First-principles data

monoclinic arsenic triselenide (P2₁/c), interstitial Cr
functional: DD-RSH-CAM
remark: the guest may have taken a host atom's site
nearest-neighbour Cr–Se distance, charge state -2: 2.52 angstrom